First-principles data

Calculations on Al on Hf's site next to S on O's site in monoclinic HfO2 [P21/c] with PBE0 (remark: Al_Hf–S_O(+7) has rearranged away from the named sites; the host may rearrange around Al_Hf–S_O(+7); Al_Hf–S_O(+7) may not be converged; the host may rearrange around Al_Hf(+1); the host may rearrange around S_O(+6); S_O(+6) may not be converged; a level of Al_Hf–S_O may be missing) yield a binding energy (positive if they attract) (Al_Hf(+1) + S_O(+6) → Al_Hf–S_O(+7)) of 3.65 eV.